{"compound": "low-density non-crystalline InGaZnO4 (mass density 5.53 g/cm³)", "system": "In atom (with a share of the trapped electrons; neighbours O at 2.10, 2.11, 2.48 and 2.49 Å; H at 1.95 Å; nearest metal In at 2.77 Å; 1.43 Å from the defect) at an O vacancy holding one H (charge -1; as H on metal; the missing O was bonded to 2 In and 1 Ga; nearest metals In at 1.4 Å, In at 2.1 Å, Ga at 2.7 Å, Ga at 3.2 Å and Zn at 3.2 Å)", "method": "r²SCAN", "remark": "a learned potential made the glass; it may ionize in a larger cell; metals trap two of the electrons, and in HSE06 such forms are almost never as stable as charge +1", "number of s electrons gained within the atom's sphere on introducing the defect": 0.12}
{"compound": "silanol-terminated SiO2(101) in the α-cristobalite structure, αOH = 4.9 OH/nm² (single silanols only)", "system": "reaction O-H* + Sb(OEt)3 → O-Sb(OEt)2* + EtOH (first ligand exchange), 1.63 nm² cell", "method": "transition-state theory on ωB97M-V//r2SCAN+rVV10 with a CCSD(T) cluster correction", "remark": "r2SCAN+rVV10 missed its lab check on barriers; a lower path may exist", "log10 of the rate coefficient in s⁻¹ for crossing the barrier out of the adsorbed state at 100 °C": 4.3, "log10 of the rate coefficient in s⁻¹ for crossing the barrier out of the adsorbed state at 200 °C": 6.1, "log10 of the rate coefficient in s⁻¹ for crossing the barrier out of the adsorbed state at 300 °C": 7.2, "log10 of the rate coefficient in s⁻¹ for crossing the barrier out of the adsorbed state at 400 °C": 8.0}
{"compound": "single gas-phase pair of neutral Ag and Hf atoms", "system": "lowest electronic state found, spin-unrestricted", "method": "scalar-relativistic Hartree-Fock", "remark": "unlike r2SCAN's", "number of spin-up minus spin-down electrons with the atoms 1.3 Å apart": 5, "number of spin-up minus spin-down electrons with the atoms 2.4 Å apart": 3}
{"compound": "gas-phase dissociative ionization e⁻ + SnHMe3 → SnHMe2⁺ + CH3 + 2 e⁻", "method": "ωB97M-V//ωB97X-D3(BJ)", "remark": "not checked against measurements", "thermochemical threshold Eth(0 K) [eV]": 9.62}
{"compound": "GaN", "system": "vacancy–B complex (Vac_Ga–B_Ga), charge -1, spin 1, about C1 symmetry, nucleus: Ga with 4 N at 1.92 to 1.95 Å, 3.98 Å from the atom with the most spin", "method": "HSE06", "remark": "the isotropic part lacks core polarization", "isotropic hyperfine parameter a(⁶⁹Ga) [MHz]": -48.3, "axial hyperfine coupling constant b of ⁶⁹Ga (with A∥ = a + 2b) [MHz]": 1.62}
{"compound": "single gas-phase pair of neutral Cd and Xe atoms", "system": "lowest electronic state found, classical scattering by the repulsive part of the potential, by centre-of-mass energy", "method": "scalar-relativistic CCSD(T)", "remark": "not checked against measurements", "transport cross-section σtr at E = 100 eV [Å²]": 5.69, "transport cross-section σtr at E = 300 eV [Å²]": 3.66}
{"compound": "ZnO", "system": "vacancy–S complex (Vac_O–S_O), charge +2", "method": "r²SCAN", "remark": "such values missed their lab check, which had only other elements", "initial-state shift in Zn 2p core-electron binding energy (ΔCEBE) from its perfect-crystal value, for a single atom 1.7 Å from the defect center [eV]": 2.35, "initial-state shift in Zn 2p core-electron binding energy (ΔCEBE) from its perfect-crystal value, for a single atom 2.4 Å from the defect center [eV]": 1.30, "initial-state shift in Zn 2p core-electron binding energy (ΔCEBE) from its perfect-crystal value, for a single atom 2.8 Å from the defect center [eV]": 1.89, "initial-state shift in Zn 2p core-electron binding energy (ΔCEBE) from its perfect-crystal value, for a single atom 2.9 Å from the defect center [eV]": 1.87, "Zn 2p ΔBE (initial state, defective minus perfect crystal, 2-atom average at 3.4 Å from the defect center) [eV]": 1.10, "initial-state shift in Zn 2p core-electron binding energy (ΔCEBE) from its perfect-crystal value, for a single atom 3.8 Å from the defect center [eV]": 1.71}
{"compound": "surface reaction CH2CCHC_ads → CHCCHC_ads + H_ads on single-crystal Ir(111)", "method": "optB88-vdW//rev-vdW-DF2", "remark": "not checked against measurements", "ΔEr (each adsorbed species calculated separately) [eV]": 0.27}